DFT results

1. TiCp2 adsorbed on Si-terminated TiSi(210) (axes b < c < a): rev-vdW-DF2 (remark: the surface itself rearranges) closest Ti(ads)–Si(surf) contact 2.48 angstrom, nearest-neighbour distance from adsorbate Ti to surface Ti 2.97 angstrom, closest C(ads)–Ti(surf) contact 2.35 angstrom, closest H(ads)–Ti(surf) contact 2.11 angstrom, longest Ti-C bond length in the adsorbate 2.56 angstrom, longest intra-adsorbate C-C bond length 1.44 angstrom
2. Ti(CH$_{3}$)Cl surface species on C54-TiSi$_{2}$(131) with Si and Ti in the outermost layer (axis lengths a < b < c): rev-vdW-DF2 closest Ti(ads)–Si(surf) contact 2.50 angstrom, nearest-neighbour distance from adsorbate Ti to surface Ti 2.85 angstrom, closest C(ads)–Ti(surf) contact 2.30 angstrom, closest Cl(ads)–Ti(surf) contact 2.46 angstrom, Ti–C bond distance in the adsorbate 2.17 angstrom, longest C-H bond length in the adsorbate 1.12 angstrom